Computed values

Within PBEsol, the Σ11 (7 7 10)/(1 1 14)[1-10] asymmetric tilt grain boundary in bcc Mo (remark: the same calculation in r2SCAN missed its lab check) is found to have a GB energy of 2.101 J/m^2.

A free-standing 0.95 nm diameter [100] nanowire of cubic PtAl [P2$_1$3] (24 atoms per repeat, as Al12Pt12) was studied in r2SCAN, where its mean change in bond length after relaxation, relative to the as-cut structure equals -1.3 % and its max. NW cross-sectional width (nucleus to nucleus) equals 8.6 Å.

Within r²SCAN ΔSCF on HSE06 geometries, a Si atom (bonded to 4 O at 1.62 to 1.64 Å; 2.4 Å into the amorphous SiO2 from the Si/SiO2 interface at the channel's lower face) in a stack of (001) silicon with HfO$_2$ over an interlayer of SiO$_2$ (remark: atoms' shifts narrowly missed their lab check; one small model of the interface; the frozen core made Si's shifts 12% too large in test molecules; includes this model's interface dipole) is found to have a Si 2p chemical shift from the average binding energy in the bulk-like region of the elemental Si of 3.97 eV.

A vacancy of In next to a vacancy of O in InGaZnO4 [P2/m] (with its cations ordered, on the In site with 6 O neighbours at a mean 2.19 Å and the O site with 3 In + 1 Zn neighbours at a mean 2.12 Å, net spin 1 μB at charge 0 and 0 μB at charge -1) was studied in HISS + one-dimensional multiphonon theory with HSE06 coupling (remark: such values missed their lab check badly, and real capture can be far faster), where its electron capture cross-section σ$_n$ at room temperature via direct multiphonon emission, defect charge q = 0 before capture equals 6.1e-18 cm².

The point defect $\mathrm{Fe_{i}}$ in 4H-silicon carbide (net spin 0 μB at charge +2 and 1 μB at charge +1, in a metastable form at charge +1) was studied in HISS (remark: a lower electronic state was found; such barriers missed their lab check, and real ones can be far lower), where its Marcus activation energy for electron capture by the defect in charge state +2 equals 1.82 eV, its E$_b$,p (classical, CC diagram, q = +1 before capture) equals 0.44 eV and its E$_b$ (Marcus), hole capture, q = +1 equals 0.47 eV.

Within LC-ωPBE-D3(BJ)/SMD//B3LYP-D4, the aqueous oxidation of the Si-Si bond of SiH2F-SiH3 (a cluster model of silicon) by H2O2 (3 further explicit waters, etchant at 1 mol/L, multistep oxidation) (remark: this method missed its lab check; the change with temperature is unreliable) is found to have a log10(k$_{Eyring}$/s⁻¹) per bond at 80 °C with 1 mol/L etchant of -5.1.

The ($\mathrm{B_{Ge}}$ + $\mathrm{V_{Ge}}$) complex in diamond-cubic germanium [Fd-3m] (at the measured lattice, charge 0, spin 1/2, about Cs symmetry, nucleus: Ge with 3 Ge at 2.47 to 2.54 Å, 3.61 Å from the atom with the most spin, mean of 2 alike) was studied in HSE06 (remark: sensitive to the k-mesh; rough, as it's sensitive to the k-mesh; the isotropic part lacks core polarization), where its principal HFCC A(⁷³Ge), smallest in magnitude equals -32.5 MHz, its principal HFCC A(⁷³Ge), intermediate in magnitude equals -33.6 MHz and its ⁷³Ge principal hyperfine coupling constant (largest in magnitude) equals -36.5 MHz.

The reaction NH2* + butanal → N=C4H8* + H2O on AlN(0001), with NH2 on three in four of the top Al atoms and NH3 on the rest (1.00 nm² cell, gas at 10 Pa) was studied in transition-state theory on rev-vdW-DF2//r²SCAN+rVV10 (remark: this method missed its lab check on sticking probabilities; a higher saddle may lie on the way; a lower path may exist; a lower, reacted state exists; other bonds change too; the polar slab has an unscreened field; with estimated vibrations), where its log10 of the site-normalised net rate (s⁻¹) at 150 °C, parallel reactions not considered equals -20.5, its log10 of the site-normalised net rate (s⁻¹) at 250 °C, parallel reactions not considered equals -16.9, its log10 of the site-normalised net rate (s⁻¹) at 350 °C, parallel reactions not considered equals -14.4 and its log10 of the site-normalised net rate (s⁻¹) at 450 °C, parallel reactions not considered equals -12.6.

Within r2SCAN, an extra Li atom in amorphous Ta3N5 (charge +1, mean over cells) (remark: a learned potential made the glass) is found to have a Bader charge of lithium (Li) at the beginning of the diffusion hop of 0.90 e, a total spin moment at the initial state (IS) of the hop of 0 Bohr magnetons, a d$_{min}$(Li–X), X = any atom, migration initial state of 2.07 Å and a lattice strain energy of the amorphous network before the migration jump of 0.36 eV.

the surface reaction CHCHC(C)O(ads) + O(ads) → CCHC(C)O(ads) + OH(ads) on Ru(10-15) was studied in optB88-vdW//rev-vdW-DF2 (remark: not checked against measurements), where its reaction energy for separately adsorbed reactants and products equals 0.06 eV.

A Zn atom (neighbours O at 1.91, 1.93, 2.02 and 2.32 Å; nearest metal Zn at 3.11 Å; 4.58 Å from the defect) at an O vacancy (charge +1; the missing O was bonded to 2 Ga and 1 Zn; nearest metals Ga at 1.6 Å, Ga at 2.0 Å, Zn at 2.3 Å, Zn at 3.5 Å and Ga at 3.6 Å) in In-Ga-Zn oxide (amorphous, 1:1:2 metal atomic ratio) was studied in LAK on r²SCAN geometries (remark: a learned potential made the glass; this form is never the stable one in HSE06), where its site-projected s spin magnetisation (PAW sphere) equals 0.002 electrons, its p-orbital spin population in the atom's PAW sphere equals 0.003 electrons and its d-projected spin population within the atomic PAW sphere equals 0.002 electrons.

Within a collision-limit estimate on ωB97M-V//PBE0-D3(BJ), the gas-phase reaction GaH2(OtBu) → GaH(OtBu) + H (remark: not checked against measurements) is found to have a log10(k∞,max/s⁻¹) at 200 °C of -19.6, a log10(k∞,max/s⁻¹) at 300 °C of -13.2 and a log10(k∞,max/s⁻¹) at 400 °C of -8.8.

orthorhombic titanium disilicide (TiSi$_2$) [Cmcm] (0.2 at.% excess Ti) was studied in RPBE + dilute-defect thermodynamics (remark: the same calculation in r2SCAN missed its lab check on diffusion in compounds), where its Q$_{eff}$ (Si vacancy, ∥ c, 300 °C), formation plus migration equals 0.30 eV and its c-axis effective activation energy for diffusion mediated by Si interstitials at 300 °C, E$_f$ + E$_m$ equals 5.75 eV.

B migration by the interstitial mechanism in MnP-type NiSi [Pnma] (path: the lowest for long-range travel along one line) was studied in RPBE (remark: a rival form or path lies close; not checked against measurements), where its pressure derivative of the migration barrier, dE_m/dP equals 4.5 Å³, its strain derivative of the migration barrier for biaxial strain in the (001) plane (tensile positive) equals -23 meV/% and its strain derivative of the migration barrier for uniaxial stress along [100] (tensile strain positive) equals -28 meV/%.

the reaction Ru(chd)(CO)2* → Ru(chd)(CO)* + CO* on Ru/Si-terminated CsCl-type RuSi(110) (chd: 1,3-cyclohexadiene) was studied in rev-vdW-DF2 (remark: this method puts whole depositions too far uphill), where its reaction energy for separately adsorbed reactants and products equals -0.38 eV.

gaseous VOCl2 (name: dichlorooxovanadium) was studied in CCSD(T)//ωB97X-D3(BJ) (remark: not checked against measurements), where its VEA equals 2.35 eV, its AEA equals 2.71 eV and its anion VDE equals 3.04 eV.